Simulation summary

Formula	Symmetry	Functional	Result
ScMo(BO$_3$)$_2$	R$\bar{3}$	HSE06	calculated minimum vertical gap between the valence and conduction bands 3.70 eV
ZrCl$_2$	P6$_3$/mmc	HSE06	calculated minimum vertical gap between the valence and conduction bands 2.06 eV
ZnSnSbP	Cc	r²SCAN+rVV10	calculated minimum vertical gap between the valence and conduction bands 0.59 eV
Ba$_2$Hg(BO$_3$)$_2$	C2/m	r²SCAN0	calculated minimum vertical gap between the valence and conduction bands 5.45 eV; D$_{calc}$ 4.70 g/cm^3
In$_2$AlSb$_3$	I$\bar{4}$m2	HSE06	calculated minimum vertical gap between the valence and conduction bands 0.93 eV; calculated band gap with SOC 0.69 eV
MgGa$_2$GeSb$_4$	I$\bar{4}$	HSE06	calculated minimum vertical gap between the valence and conduction bands 0.29 eV
Rb2Na2Sn2Sb2BrCl	P-3m1	HSE06+D3	calculated minimum vertical gap between the valence and conduction bands 1.77 eV; D$_{calc}$ 4.30 g/cm^3; E$_{hull}$ (compound itself excluded from the hull) 27 meV/atom
Mg3ZnSi3As6Se	R3	r²SCANh	calculated minimum vertical gap between the valence and conduction bands 2.51 eV; calculated band gap with SOC 2.41 eV; D$_{calc}$ 3.85 g/cm^3; E$_{hull}$ (compound itself excluded from the hull) 31 meV/atom
CsAg$_4$InSnAs$_4$Se$_{12}$	I$\bar{4}$	HSE06	calculated minimum vertical gap between the valence and conduction bands 1.57 eV; calculated band gap with SOC 1.49 eV
wurtzite LaN	P6$_3$mc	HSE06	calculated minimum vertical gap between the valence and conduction bands 2.42 eV; calculated band gap with SOC 2.15 eV
KLuMg6S8	R-3m	HSE06	calculated minimum vertical gap between the valence and conduction bands 3.95 eV
ordered K$_{0.5}$Na$_{0.5}$MgHF$_2$	Immm	HSE06	calculated minimum vertical gap between the valence and conduction bands 6.92 eV